Within DFT (PBEsol), tetragonal ScY$_{2}$AlN$_{4}$ in P-42m, tetragonal is found to have a mean electron effective mass of 0.34 m_e.
Within PBE+D4, monoclinic CdHgZn$_{3}$Te$_{5}$ in Cm, monoclinic (+2% [001] uniaxial strain) is found to have a mean electron effective mass of 0.05 m_e.
rhombohedral RuFe$_{3}$C$_{4}$ in R3, rhombohedral was studied in AM05 (remark: doubtful: the gap is so narrow that the bands may be inverted), where its mean electron effective mass equals 1.30 m_e.
beta-quartz GeO$_{2}$ was studied in DFT (PBE), where its mean electron effective mass equals 0.38 m_e.